Task: estimate the PBEsol result for BaP2S8Ti (P-3) ((0001)-plane biaxial strain: +1.5%) (remark: doubtful).
Answer: total (electronic + ionic) dielectric constant 29.5